r²SCAN molecular dynamics run on Si2N2O (disilicon dinitride oxide), O recoil, sinoite-type, a > b > c, coordinated by 2 Si, 200-atom cell, T = 0 K, initial velocity along [-0.18 0.26 1], 61° from a bond vector toward a neighbor, aimed to miss the N atom 2.5 Å ahead by 1.3 Å, one run at a recoil energy of 18.8 eV finished: O–Si distance of closest approach in the simulation cell = 1.46 Å, closest approach between any two silicon atoms in the cell = 2.31 Å
rev-vdW-DF2 on r²SCAN+rVV10 geometries run on one Pb atom on unsupported monolayer h-BN with a hole formed by removing one N and its three neighbours, its 6 rim atoms each bonded to one H (remark: the same calculation in r2SCAN+rVV10 missed its lab check) finished: adsorption energy at the most stable site, relative to the isolated atom (positive = bound) = 0.62 eV, energy at the top of the pass-through barrier, relative to the atom far from the sheet = 1.17 eV, ΔE_min (ref. adatom on pristine sheet) = -0.14 eV, saddle-point energy for permeation through the sheet, relative to an adatom on the pristine sheet = 1.66 eV